CuAu-ordered In$_{0.5}$Ga$_{0.5}$P in P$\bar{4}$m2, no. 115 | PBE+D3 (remark: doubtful: it includes the strain energy of another functional's geometry) | mixing enthalpy with respect to F$\bar{4}$3m InP and F$\bar{4}$3m GaP: 18.79 meV atom⁻¹